Computed values

With DFT-r2SCAN, we obtain for ZrSnO4 (Cmmm, #65) a largest principal value of the r2SCAN BTE lattice thermal conductivity tensor at 300 K of 39.19 W/m·K.

With DFT-r2SCAN, we obtain for ordered CdSn0.5Si0.5P2 (I-4, #82) a largest principal value of the r2SCAN BTE lattice thermal conductivity tensor at 300 K of 12.32 W/m·K.

With DFT-r2SCAN, we obtain for HfO2 (P42/nmc, #137) a largest principal value of the r2SCAN BTE lattice thermal conductivity tensor at 300 K of 4.14 W/m·K.

With r²SCAN+rVV10, we obtain for Hg2BeTe3 (Cc, #9) a largest principal value of the r2SCAN BTE lattice thermal conductivity tensor at 300 K of 0.82 W/m·K.

With DFT-r2SCAN, we obtain for Nd2Zr2O7 (Fd-3m, #227) a largest principal value of the r2SCAN BTE lattice thermal conductivity tensor at 300 K of 1.61 W/m·K.

With DFT-r2SCAN, we obtain for Ca2LaAgF8 (I4/mmm) a largest principal value of the r2SCAN BTE lattice thermal conductivity tensor at 300 K of 2.90 W/m·K.

With DFT-r2SCAN, we obtain for Ba2ZnWO6 (Fm-3m) a largest principal value of the r2SCAN BTE lattice thermal conductivity tensor at 300 K of 4.54 W/m·K.

With DFT-r2SCAN, we obtain for Ga2Si2O7 (P-1) (temperature: 300) a largest principal value of the r2SCAN BTE lattice thermal conductivity tensor at 300 K of 16.50 W/m·K, an isotope-pure κph at T = 300 K, averaged over directions (BTE, r2SCAN) of 14.20 W/m·K, a 4ph scattering rate Γ_4ph normalised by the total rate for heat-carrying modes at 300 K (BTE with r2SCAN force constants) of 8.0 %, a cutoff MFP giving half of the total lattice thermal conductivity at 300 K by the BTE with the r2SCAN meta-GGA of 91.7 nm, a BTE-calculated LTC along the a axis at 300 K using r2SCAN of 15.74 W/m·K and a κL along b at 300 K (r2SCAN, phonon BTE) of 12.22 W/m·K.